DFT (r2SCAN) run on GeTe (space group R3m, No. 160), polar rhombohedral structure, in compression along [2-1-10], other stresses relaxed (remark: past the first instability in r2SCAN) finished: interatomic distance of the most elongated Ge-Te neighbor pair at 14% strain in compression = 3.691 Å, interatomic distance of the most elongated Ge-Te neighbor pair at 16% strain in compression = 3.723 Å, interatomic distance of the most elongated Ge-Te neighbor pair at 18% strain in compression = 3.746 Å, interatomic distance of the most elongated Ge-Te neighbor pair at 19% strain in compression = 3.747 Å, interatomic distance of the most elongated Ge-Te neighbor pair at 19.5% strain in compression = 3.731 Å, interatomic distance of the most elongated Ge-Te neighbor pair at 20% strain in compression = 3.676 Å